First-principles data

Calculations on La2AlTe (Cmcm) with r2SCAN+rVV10 yield an elastic modulus c11 of 91.7 GPa, an elastic modulus c12 of 27.6 GPa, an elastic modulus c13 of 48.9 GPa, an elastic modulus c22 of 114 GPa, an elastic modulus c23 of 20.9 GPa and an elastic modulus c33 of 92.4 GPa.
With r2SCAN meta-GGA, we obtain for ScZr2Al (I-4m2) an elastic modulus c11 of 134 GPa, an elastic modulus c12 of 79.5 GPa, an elastic modulus c13 of 55.6 GPa, an elastic modulus c33 of 141 GPa, an elastic modulus c44 of 56.8 GPa and an elastic modulus c66 of 75.3 GPa.
With r2SCAN meta-GGA, we obtain for BaSrPd2As4 (Amm2) an elastic modulus c11 of 126 GPa, an elastic modulus c12 of 46.0 GPa, an elastic modulus c13 of 54.0 GPa, an elastic modulus c22 of 110 GPa, an elastic modulus c23 of 49.7 GPa and an elastic modulus c33 of 128 GPa.
With r2SCAN+rVV10, we obtain for SeS (P1) an elastic modulus c45 of -0.8 GPa, an elastic modulus c46 of -0.8 GPa and an elastic modulus c56 of 7.3 GPa.
With r2SCAN+rVV10, we obtain for C18H30CoN8O10 (P-1) an elastic modulus c45 of 0.9 GPa, an elastic modulus c46 of -3.2 GPa and an elastic modulus c56 of 0.8 GPa.
Calculations on Lu3Ni5O12 (Ia-3d) with r2SCAN+U yield an elastic modulus c11 of 256 GPa, an elastic modulus c12 of 132 GPa and an elastic modulus c44 of 76.5 GPa.
Calculations on Zn3Ga12Al (P-1) with r2SCAN meta-GGA yield an elastic modulus c24 of 7.6 GPa, an elastic modulus c25 of 1.6 GPa, an elastic modulus c26 of 8.8 GPa, an elastic modulus c34 of 3.2 GPa, an elastic modulus c35 of 3.4 GPa and an elastic modulus c36 of -0.5 GPa.
Calculations on Pu3Al (Pm-3m) with r2SCAN meta-GGA yield an elastic modulus c11 of 101 GPa, an elastic modulus c12 of 39.4 GPa and an elastic modulus c44 of 46.8 GPa.